V3Ti (Fm-3m), neutral titanium-site vacancy, 32-atom supercell, V-rich conditions by r2SCAN -> defect formation energy 1.95 eV
Fe2Si (P-3m1), substitutional platinum on the silicon site, 1 out of 12 by PBEsol -> lattice constant a 3.906 Å, lattice constant c 4.801 Å, mean distance from the doped site to its 8 nearest neighbours 2.483 Å, change in volume per atom 1.724 %
(100)-oriented AlTa surface (I41/amd), 9.8 Å thick film by r2SCAN+SOC -> work function 4.50 eV
Sr2Ag2In (C2/c) by LDA -> density of states within about 0.2 eV of the Fermi level 0.584 states/eV per atom